Computed values

Q: What does hybrid DFT (HSE06) give for In on Ti's site in rutile TiO2 [P42/mnm] (remark: further charges may be stable)?
A: The transition level ε(1+/0) measured from the VBM is 0.00 eV, the transition level ε(1+/0) measured down from the CBM is 3.40 eV, the transition level ε(0/1−) measured from the VBM is 0.26 eV and the transition level ε(0/1−) measured down from the CBM is 3.14 eV.

Q: What does hybrid DFT (HSE06) give for the (110) surface of Ag2In2Se3S [C2] (ending in S over In, from the bulk band edges)?
A: The E_vac − E_VBM is 6.2 eV.

Q: What does r²SCAN+rVV10 give for C2H3KS3 [P21/c, no. 14]?
A: The exfoliation energy normalised by in-plane area is 15.3 meV Å⁻², the exfoliation energy E_exf is 35 meV atom⁻¹, the ionisation energy I of the free-standing layer is 5.01 eV and the electron affinity E_EA of the free-standing monolayer is 2.38 eV.

Q: What does DFT (r2SCAN) give for the (0001) surface of ZnSnF6 [R-3] (ending in half a plane of Zn over 3 F)?
A: The surface energy is 0.7 J m⁻².

Task: estimate the DFT (r2SCAN) result for the (100) surface of Ba2Cu2Cd2S5 [C2/m] (ending in Ba over S).
Answer: surface energy 0.5 J m⁻²

Task: estimate the r²SCAN+U result for CrMoF6 (01-12) [R-3, no. 148] (F termination above 2 F).
Answer: surface energy 0.9 J m⁻²

Q: What does hybrid DFT (HSE06) give for a substitutional nitrogen impurity at the oxygen site next to a substitutional fluorine impurity at the oxygen site in sapphire (Al2O3) (remark: F_O–N_O(+4) may not be converged; the host may rearrange around F_O–N_O(+4))?
A: The net magnetic moment of the defect with charge +4 is 0 Bohr magnetons.

Task: estimate the r²SCAN with HSE06 band edges result for Ru on Ti's site in tetragonal BaTiO3 [P4mm] (remark: further charges may be stable; By its imaginary polar vibration the perfect crystal would distort at 0 K, and these numbers are for the undistorted form).
Answer: unpaired-electron count n_unp at a net charge of -2 0.00

Q: What does hybrid DFT (HSE06) give for C3H3F3NNaO3S (1 0 0) [Pnma, no. 62] (HF termination above 2 F, from the bulk band edges)?
A: The CBM depth below vacuum is -0.2 eV.

Task: estimate the DFT (r2SCAN) result for a dilute Al solute in L12 Pt3Ag [Pm-3m] (remark: it replaces Ag).
Answer: enthalpy of dissolution per solute atom at saturation 0.11 eV and ΔV on adding the solute -3.3 Å³ per solute atom

Q: What does DFT (r2SCAN) give for interstitial copper next to a substitutional zirconium impurity at the silicon site in α-quartz SiO2 [P3221, no. 154] (remark: the host may rearrange around Zr_Si–Cu_i(-1))?
A: The metastable transition level ε(0/1−) measured from the VBM is 4.19 eV.

Q: What does r²SCAN+rVV10 give for Cs2Au2SnS4 (0 1 0) [Fddd, no. 70] (2 S termination above Cs2Au2Sn)?
A: The outward displacement of the outermost S atoms relative to the slab centre is -0.09 Å.